Simulation summary

According to DFT (PBEsol), Ag2Au6Al [No. 71] (remark: doubtful: the cell and its end members may not have kept one structure) has a mixing enthalpy with respect to I4/mmm Ag8Al and I4/mmm Au8Al of -36.60 meV atom⁻¹.